formula	space group	case	theory	remark	result
Pt₅Cd	#123	-	GGA-PBEsol	-	bulk elastic modulus 240 GPa
BaAu2SnS2Se2	C2	on the lattice of BaAg2SnS2Se2	HSE	-	calculated energy band gap 0.69 eV
InGa2AlP4	P3m1	on the lattice of InGa2AlAs4	r²SCAN	-	lowest ω_opt(Γ) (< 0 if imaginary) 57.92 cm-1
TaPd₂Al	#123	-1% equibiaxial strain in (001)	GGA-PBEsol	-	mean atomic volume 14.8 Å³ per atom
Nb₃Te₂	#139	+2% biaxial strain parallel to (001), zero out-of-plane strain	rVV10	without LO-TO splitting	highest phonon wavenumber at q = 0 (without LO–TO splitting) 251 cm-1
SbGa₃Se₄S₂	#8	-	GGA-PBEsol	-	mh* (harmonic average over directions) 0.709 mₑ; highest Gamma-point phonon wavenumber of the calculated cell 330.5 cm-1
CsAgMgTe₂	#119	+3% [100] uniaxial strain, lateral dimensions fixed	B3LYP	-	calculated lowest direct bandgap 2.775 eV
LuCuOS	#129	at p = 5 GPa	r²SCAN+SOC	-	mean atomic volume 13.9 Å³ per atom
Ga₂NP	#160	-1.5% equibiaxial strain in (0001)	DFT-LDA	-	mean atomic volume 14.9 Å³ per atom
Al₃BP₃Sb	#38	-	PET-MAD-S 1.6 (machine-learned potential)	without LO-TO splitting	highest phonon wavenumber at q = 0 (without LO–TO splitting) 578 cm-1
Cu₄TiS₄	#121	-	HISS+SOC	-	calculated energy band gap 2.68 eV
YIrCoSi₂	#119	-	GGA-PBEsol	-	lowest ω_opt(Γ) (< 0 if imaginary) 141.9 cm-1; basal-plane resistivity due to electron-phonon scattering at 300 K 25.84 uOhm cm; ρph(300 K) along c 11.64 uOhm cm; total EPC strength λ 0.303; electronic mean free path at T = 300 K 9.438 nm
Hf₂Ta₃NbN₆	#187	-	HSE	doubtful: it includes the strain energy of another functional's geometry	E_f -1.35 eV/atom
Al₂Si₂O₇	#12	constrained to the Sc₂Si₂O₇ lattice	HSE	-	calculated lowest direct bandgap 5.547 eV
WMoTeSe3	Pm	-	HSE	-	calculated energy band gap 1.35 eV
K2AlGaTe4	I-42m	-	GGA-PBEsol	-	mh* (harmonic average over directions) 0.564 mₑ; modulus of rigidity (Hill average) 13.15 GPa; E_Hill 32.65 GPa; elastic constant C11 34.28 GPa; elastic constant C12 13.61 GPa